{"compound": "Mg3FeCl8", "space_group": "C2/m", "method": "r2SCAN+U+rVV10", "density-of-states mass of conduction electrons [mₑ]": 23, "Nc at room temperature [per cm³]": 2.8e+21, "splitting between the lowest CB and the next like-spin CB [eV]": 0.20, "valence-band hole effective mass [mₑ]": 37, "in-plane hole effective mass m*h,∥ [mₑ]": 27, "valence-band density-of-states effective mass [mₑ]": 14}